Calculated properties

Al4HgMnSe8 (space group P-4) | DFT (r2SCAN) | ρ: 4.61 g/cm^3 | formation energy ΔE_cp relative to the most competing phases: 1 meV/atom | cohesive energy E_c: 3.65 eV/atom
MgCrO4 (magnesium chromate(VI)) (space group Cmcm) | r²SCAN+rVV10, with faces that a learned potential relaxed and DFT didn't | nanoparticle formation energy ΔE_f at a size of 5 nm, using slab models relaxed only with a machine-learned interatomic potential: -2.247 eV/atom
B4WY (space group Immm) | DFT (r2SCAN) | atomic volume: 10 Å3/atom
LaAlTeO6 (space group P-31c) | HSE06 (on a learned potential's structures, which DFT didn't relax again where its forces were small, with any size correction from that potential's own relaxations, and in HSE06's lattice) (remark: here with no correction for the supercell's size) | activation energy for oxygen migration in all three dimensions by the vacancy mechanism, calculated with HSE06: 2.92 eV